Within PET-MAD-S 1.6 (machine-learned potential), Au2Mg3 (R-3m) is found to have an elastic constant C$_{11}$ of 64.06 GPa, an elastic constant C$_{12}$ of 44.33 GPa, an elastic constant C$_{13}$ of 54.73 GPa, an elastic constant C$_{33}$ of 120.5 GPa and an elastic constant C$_{44}$ of 27.30 GPa.
Rb4OSe (P4/mmm) was studied in LDA (remark: doubtful: the cell is unstable against strain in DFT), where its elastic constant C$_{11}$ equals 32.05 GPa, its elastic constant C$_{12}$ equals 17.11 GPa, its elastic constant C$_{13}$ equals 14.22 GPa, its elastic constant C$_{33}$ equals 56.29 GPa and its elastic constant C$_{44}$ equals -1.27 GPa.